Simulation summary

- La5AlO9 (R3): GGA-PBE hole mass (harmonic mean over directions) 5.657 m_e
- Hf2N4NbZr (Cmmm, orthorhombic), uniaxial [010] strain of +1.2%: GGA-PBE volume 12 Å³ per atom
- NiPd4Pt3Si8 (Pm, monoclinic), external pressure of 3 GPa: PET-OMAD-S (machine-learned potential) volume 14 Å³ per atom
- TiTa (P4/mmm): PET-OMat-S (machine-learned potential) energy of formation 0.1 eV per atom
- ordered ZnS0.6Se0.2Te0.2 (R3m, rhombohedral), ε_biax = -3.6% in the (0001) plane, all other strains zero: GGA-PBE mean distance to the nearest neighbour 2.353 Å, shortest distance from Zn to its first shell of neighbours 2.295 Å, longest distance from Zn to its first shell of neighbours 2.610 Å
- Co4MgO8 (R3m, rhombohedral): r²SCAN largest spin moment on one atom 2.843 μB
- ordered Hg0.5Mg0.5Se (P3m1, trigonal): r²SCAN0 calculated band gap 1.9 eV
- CsBa (C2/m), +1% uniaxial strain along [010]: GGA-PBEsol lattice constant a 9.401 Å, lattice constant b 28.65 Å, lattice constant c 4.569 Å, density 2.917 g/cm³, mean distance to the nearest neighbour 4.480 Å, shortest distance from Cs to its first shell of neighbours 4.390 Å
- rutile tungsten dioxide (P42/mnm, tetragonal), biaxially strained by -3% in the (001) plane: LDA lattice constant a 4.790 Å, lattice constant c 2.735 Å, density 11.42 g/cm³, mean distance to the nearest neighbour 1.917 Å, shortest distance from W to its first shell of neighbours 1.917 Å, longest distance from W to its first shell of neighbours 2.008 Å [observed: unstrained WO2 (monoclinic, P21/c): density 10.82 g/cm³ (X-ray density)]
- MgZnO2 (R3m), at 0.5 GPa: GGA-PBEsol lattice constant a 3.230 Å, lattice constant c 15.69 Å, density 4.275 g/cm³, mean distance to the nearest neighbour 1.967 Å, mean distance from the O site to its 4 nearest neighbours 1.973 Å
- barium oxide (P4/nmm, tetragonal), lattice parameters set to PbO values: PBE+D3(BJ) mean electron mass 0.46 electron masses [observed: unstrained BaO (phase not stated): electron mass 0.86 m_e (500 to 700 K, polaron, Hall mobility)]
- rock-salt niobium carbide: AM05 elastic constant C44 173.6 GPa [observed: C44 150 GPa (rock salt, single crystal)]